Calculated properties

Compound & Space group & Theory & Remark & Result \\
\hline
CrCe$_{2}$Tl$_{3}$Se$_{6}$ & C2/m, monoclinic & r2SCAN+rVV10 & - & density of states at the Fermi level with spin-orbit coupling 0.51 per eV per atom \\
Bi$_{3}$Pr$_{4}$ & I$\bar{4}$3d, cubic & r2SCAN+rVV10 & 4f levels left out & density of states at the Fermi level with spin-orbit coupling 0.88 per eV per atom \\
In$_{4}$ZnHf$_{5}$ & P4/mmm, tetragonal & r2SCAN & - & density of states at the Fermi level with spin-orbit coupling 0.58 per eV per atom \\
CoRh2Pt6 & Fmmm & r2SCAN & - & density of states at the Fermi level with spin-orbit coupling 0.96 per eV per atom; cohesion energy calculated with SO coupling 5.19 eV per atom \\
Au$_{2}$PtCa$_{2}$ & C2/m, monoclinic & r2SCAN & - & density of states at the Fermi level with spin-orbit coupling 0.28 per eV per atom \\
kappa-phase Mo$_{4}$Hf$_{9}$Ge & - & r2SCAN & - & density of states at the Fermi level with spin-orbit coupling 0.57 per eV per atom \\
PdAuTe4 & P2/m & r2SCAN+rVV10 & - & density of states at the Fermi level with spin-orbit coupling 0.50 per eV per atom \\
Sn$_{2}$In$_{3}$Sr$_{3}$ & Cmcm, orthorhombic & r2SCAN & - & density of states at the Fermi level with spin-orbit coupling 0.49 per eV per atom \\
NaAg2BiO4 & P4/nmm & r2SCAN & - & density of states at the Fermi level with spin-orbit coupling 0.24 per eV per atom \\
WNb$_{4}$Ta$_{2}$ & P$\bar{1}$, triclinic & r2SCAN & - & density of states at the Fermi level with spin-orbit coupling 1.15 per eV per atom; cohesion energy calculated with SO coupling 6.87 eV per atom \\
Ir$_{6}$MoV & P$\bar{6}$m2, hexagonal & r2SCAN & - & density of states at the Fermi level with spin-orbit coupling 0.50 per eV per atom \\
IrMg$_{3}$Ca$_{2}$ & P6$_{3}$/mmc, hexagonal & r2SCAN & - & density of states at the Fermi level with spin-orbit coupling 0.77 per eV per atom; cohesion energy calculated with SO coupling 2.83 eV per atom \\
MgTi2NiPt2Zn2 & P-4m2 & r2SCAN & - & density of states at the Fermi level with spin-orbit coupling 0.28 per eV per atom; cohesion energy calculated with SO coupling 4.19 eV per atom \\
HfY$_{5}$P$_{6}$ & C2/m, monoclinic & r2SCAN & - & density of states at the Fermi level with spin-orbit coupling 0.16 per eV per atom; cohesion energy calculated with SO coupling 5.69 eV per atom \\
LaSn & Cmmm & r2SCAN & - & density of states at the Fermi level with spin-orbit coupling 0.53 per eV per atom \\
ScY$_{3}$C$_{2}$Te$_{2}$ & P3m1, trigonal & r2SCAN & - & density of states at the Fermi level with spin-orbit coupling 0.12 per eV per atom \\